When C₁₄H₁₈O₆ [P1̄] is calculated with r2SCAN+rVV10, the density of states effective mass for electrons is 4.6 m₀, the electron effective density of states (Nc) at 300 K is 2.5e+20 cm^-3, the energy separation between the two lowest conduction bands is 0.21 eV, the m_h* is 10 m₀, the m*_DOS,h is 11 m₀ and the effective density of states for holes at T = 300 K is 8.9e+20 cm^-3.

We ran r2SCAN on MgAl2O4 [Cm] and found that its density of states effective mass for electrons is 0.42 m₀, its electron effective density of states (Nc) at 300 K is 6.9e+18 cm^-3, its energy separation between the two lowest conduction bands is 0.44 eV, its m_h* is 5.8 m₀, its m*_DOS,h is 5.9 m₀ and its effective density of states for holes at T = 300 K is 3.6e+20 cm^-3.

When Cs2NaRuCl6 [P-3m1] is calculated with r2SCAN+rVV10, the density of states effective mass for electrons is 11 m₀, the electron effective density of states (Nc) at 300 K is 9.7e+20 cm^-3, the energy separation to the next conduction band of the same spin is 1.08 eV, the m_h* is 8.0 m₀, the m*_DOS,h is 5.7 m₀ and the effective density of states for holes at T = 300 K is 3.4e+20 cm^-3.

We ran r2SCAN on GdSb₃O₉ [P2₁/m] and found that its density of states effective mass for electrons is 0.41 m₀, its electron effective density of states (Nc) at 300 K is 6.6e+18 cm^-3, its energy separation to the next conduction band of the same spin is 1.53 eV, its m_h* is 17 m₀, its m*_DOS,h is 24 m₀ and its effective density of states for holes at T = 300 K is 2.9e+21 cm^-3.